First-principles data

PBE+D3(BJ) predicts that WO2 (space group P63/mmc) has a mean electron mass of 0.57 m_e.
GLLB-SC predicts that GeSiN2O (space group Cm) has a mean electron mass of 0.46 m_e.
PBEsol predicts that YScIn2Al2N6 (space group #156) (uniaxially strained by +1% along [0001]) has a mean electron mass of 0.51 m_e.
optB88-vdW predicts that SrCaSn2O6 (space group I-42m) has a mean electron mass of 0.31 m_e.
PBEsol predicts that K3CrF6 (space group #225) (remark: doubtful) has a mean electron mass of 2.60 m_e.
PBE+SOC gives a two-dimensional crystal of Sc2Se2Te a mean electron mass of 0.74 m_e.
PBEsol gives Lu3TaO7 (space group #20) a mean electron mass of 1.28 m_e.
PBEsol gives GeSi3 (space group #143) (remark: doubtful) a mean electron mass of 0.26 m_e.
PBE gives AgBiSbCl (space group #160) (P = 1 GPa) (remark: doubtful) a mean electron mass of 0.11 m_e.
PBE predicts that CdZnMo2O8 (space group P2) (+1.6% biaxial strain in the (100) plane) has a mean electron mass of 1.50 m_e.
PBE predicts that SnSi3O8 (space group #12) (lattice fixed to that of GeSi3O8) has a mean electron mass of 0.41 m_e.
LAK predicts that FeGa3 (space group #136) ((001) in-plane biaxial strain of +1.2%) has a mean electron mass of 1.03 m_e.